DFT results

InFe₂Co₄Ge [#129] by PBE -> formation energy -0.06 eV/atom
AlInSb₂ [#115] by PBEsol -> formation energy -0.09 eV/atom
AgNiAsI [R3m] by PBE -> formation energy 0.02 eV/atom
W₂Ni [#225] by r²SCAN+rVV10 -> formation energy 0.87 eV/atom
Al₃GaO₆ [#146] by WC (remark: doubtful: it includes the strain energy of another functional's geometry) -> formation energy -2.78 eV/atom
SnTiBa₂O₆ [#123] by PBE -> formation energy -2.62 eV/atom
NiAg₂Se₂O₆ [#166] by PBE+U -> formation energy -0.98 eV/atom
Sn₃Gd [#123] by PET-OMat-S (machine-learned potential) -> formation energy -0.49 eV/atom [experiment: Sn3Gd (AuCu3 type, Pm-3m): formation enthalpy -48.78 kcal/mol (298 K, DTA)]
Si₂CGe [#156] by LDA -> formation energy 0.37 eV/atom
CuAgPd₂ [#225] by PET-OMat-S (machine-learned potential) -> formation energy -0.03 eV/atom
Al₂B₂As₃P [#187] by r²SCAN+D3(BJ) -> formation energy 0.37 eV/atom
Al₂GeSiO₇ [#8] by WC (remark: doubtful: it includes the strain energy of another functional's geometry) -> formation energy -2.55 eV/atom
AgNaIBr [#160] by PBE -> formation energy -0.94 eV/atom
Zn₄Mg₂SSe₅ [#156] by PW91 -> formation energy -0.91 eV/atom
MnMoAs2Cl2 [Cm] by rev-vdW-DF2 -> formation energy -0.41 eV/atom
TaHfSi [#62] by PBEsol -> formation energy -0.74 eV/atom